| formula | space group | case | method | remark | result |
|---|---|---|---|---|---|
| cobalt monoboride (CoB) | Pnma | (211) surface plane, spin polarisation off | r2SCAN | - | surface energy 2.78 J/m2 |
| Tm2Te2Se | R-3m | - | HSE06 | 4f levels left out | calculated least direct gap 2.18 eV; calculated band gap with spin-orbit coupling 1.21 eV |
| TaIrSn | P42/mmc | - | r2SCAN | - | formation energy -0.54 eV/atom |
| Be4MgSe5 | I-4 | - | r2SCAN+rVV10 | - | volume 18.7 Å³/atom |